{"compound": "monoclinic MnNi6Rh2", "space_group": "C2/m", "method": "r²SCAN", "magnetization [T]": 1.06, "degree of spin polarisation at the Fermi energy [%]": -48}
{"compound": "hexagonal Ce2HS2F", "space_group": "P-6m2", "method": "r²SCAN", "magnetization [T]": 0.21}
{"compound": "hexagonal Ti4CuC3", "space_group": "P63/mmc", "method": "r²SCAN", "magnetization [T]": 0.060, "degree of spin polarisation at the Fermi energy [%]": -26}
{"compound": "Sc2ZnSi", "space_group": "P21/m", "method": "r²SCAN", "magnetization [T]": 0.069, "degree of spin polarisation at the Fermi energy [%]": 21}
{"compound": "RbRhIO6", "space_group": "P312", "method": "r²SCAN", "magnetization [T]": 0.079}
{"compound": "orthorhombic Ca2LaNi", "space_group": "Cmcm", "method": "r²SCAN", "magnetization [T]": 0.043, "degree of spin polarisation at the Fermi energy [%]": 15}
{"compound": "monoclinic TiTa", "space_group": "P21/m", "method": "r²SCAN", "magnetization [T]": 0.011, "degree of spin polarisation at the Fermi energy [%]": 4}
{"compound": "Sc3NiSi3", "space_group": "Pnma", "method": "r²SCAN", "magnetization [T]": 0.027, "degree of spin polarisation at the Fermi energy [%]": 1}
{"compound": "rhombohedral PbMo(BO3)2", "space_group": "R-3", "method": "r2SCAN+U", "magnetization [T]": 0.19}
{"compound": "tetragonal Zr5InGa2", "space_group": "I4/mcm", "method": "r²SCAN", "magnetization [T]": 0.24, "degree of spin polarisation at the Fermi energy [%]": 0.0}
{"compound": "Y6MnTe2", "space_group": "P-62m", "method": "r2SCAN+rVV10", "magnetization [T]": 0.029, "degree of spin polarisation at the Fermi energy [%]": 16}
{"compound": "MnF5", "space_group": "Pbcm", "method": "r2SCAN+U+rVV10", "magnetization [T]": 0.31}
{"compound": "orthorhombic NbVO4", "space_group": "C2221", "method": "r2SCAN+U", "magnetization [T]": 0.32}
{"compound": "AgMnTiS4", "space_group": "Imma", "method": "r²SCAN", "magnetization [T]": 0.34, "degree of spin polarisation at the Fermi energy [%]": 100}
{"compound": "K2AgF4", "space_group": "P21/c", "method": "r²SCAN", "magnetization [T]": 0.096}
{"compound": "Pd3Pt7", "space_group": "C2/m", "method": "r²SCAN", "magnetization [T]": 0.18, "degree of spin polarisation at the Fermi energy [%]": -19}
{"compound": "monoclinic MnVI6", "space_group": "C2/m", "method": "r2SCAN+U+rVV10", "magnetization [T]": 0.25, "degree of spin polarisation at the Fermi energy [%]": 84}
{"compound": "tetragonal Cs3CoCl5", "space_group": "I4/mcm", "method": "r2SCAN+U+rVV10", "magnetization [T]": 0.12}
{"compound": "orthorhombic CoTi6N4", "space_group": "Cmcm", "method": "r²SCAN", "magnetization [T]": 0.052, "degree of spin polarisation at the Fermi energy [%]": 5}
{"compound": "tetragonal PaPuO4", "space_group": "I41/amd", "method": "r²SCAN", "magnetization [T]": 0.72}
{"compound": "Am3Si4", "space_group": "Immm", "method": "r²SCAN", "magnetization [T]": 0.60, "degree of spin polarisation at the Fermi energy [%]": 41}
{"compound": "monoclinic Ta4MoSe10", "space_group": "Cm", "method": "r2SCAN+rVV10", "magnetization [T]": 0.065, "degree of spin polarisation at the Fermi energy [%]": 15}
{"compound": "monoclinic Li2ScTiS4", "space_group": "P2/m", "method": "r²SCAN", "magnetization [T]": 0.085, "degree of spin polarisation at the Fermi energy [%]": 99}
{"compound": "EuNi(OH)2Cl2", "space_group": "P3m1", "method": "r2SCAN+U+rVV10", "magnetization [T]": 0.50, "degree of spin polarisation at the Fermi energy [%]": 100}